Calculations on an excess carbon atom in a-W2N (in one cell, at the highest saddle of the easiest endless path, with nearby atoms W 1.97, W 2.05, W 2.13, W 2.13, W 2.13 Å away) with r²SCAN (remark: a learned potential made the glass; no mode is imaginary here, as the unstable one also moves the host) yield a vibration frequency of the softest of the three carbon modes in a static host of 372 cm^-1, a C vibrational frequency (host atoms fixed, middle of three modes) of 636 cm^-1 and a vibration frequency of the stiffest of the three carbon modes in a static host of 870 cm^-1.

With r²SCAN, we obtain for an excess carbon atom in a-Ta36Si14N50 (in one cell, at the highest saddle of the easiest endless path, with nearby atoms N 1.42, Si 1.83, Ta 2.10, Ta 2.11, Ta 2.26 Å away) (remark: a learned potential made the glass; no mode is imaginary here, as the unstable one also moves the host) a vibration frequency of the softest of the three carbon modes in a static host of 519 cm^-1, a C vibrational frequency (host atoms fixed, middle of three modes) of 613 cm^-1 and a vibration frequency of the stiffest of the three carbon modes in a static host of 919 cm^-1.

With rev-vdW-DF2, we obtain for the transition state for diffusion of C into the Ir(100) surface (1.7 C atoms/nm², between its most stable site up to 2.15 Å deep and that 2.15 to 4.3 Å deep) (remark: the real surface reconstructs, unlike this one) a C vibrational frequency (lower of two transverse modes, frozen lattice) of 811 cm^-1 and a larger of the two carbon normal-mode frequencies transverse to the reaction path with the host immobilized of 855 cm^-1.